PBE gives WReO6 in P4/mbm a density of electronic states g(E) within roughly 0.4 eV on either side of the Fermi level of 0.164 states/eV per atom.
PBEsol gives Ti2Mo2S3Se5 in P3m1 (on the lattice of W2Mo2S3Se5) a density of electronic states g(E) within roughly 0.4 eV on either side of the Fermi level of 0.309 states/eV per atom.
LDA predicts that TaSi₅C₆ in No. 156 (-1.6% isotropic strain within the (11-20) plane) has a density of electronic states g(E) within roughly 0.4 eV on either side of the Fermi level of 0.183 states/eV per atom.
PBE predicts that intermetallic Ti₆Co₃Al₇ in No. 25 (P = 10 GPa) has a density of electronic states g(E) within roughly 0.4 eV on either side of the Fermi level of 0.872 states/eV per atom and a max. atomic spin moment ms of 0.000 Bohr magnetons.